{"compound": "an O vacancy with added 2 H near the interface of amorphous SiO2 on β-Ga2O3(-201)", "system": "1.0 Å into the β-Ga2O3 from interface 1", "method": "HISS", "remark": "one site in one model; a metastable level in HSE06; the passivant doesn't stay bonded at the defect; its depth differs with its charge; the same calculation in HSE06 missed its lab check", "(+2/+1) defect level above E_V of β-Ga2O3 [eV]": 4.63}
{"compound": "oxygen vacancy close to the interface between amorphous Al2O3 and (-201) β-Ga2O3", "system": "d = 1.4 Å from interface 1 into a-Al2O3, local coordination 3 × Al", "method": "HISS", "remark": "one site in one model; a lower structure may be missing; the same calculation in HSE06 missed its lab check", "(+2/0) defect level above E_V of β-Ga2O3 [eV]": 4.63}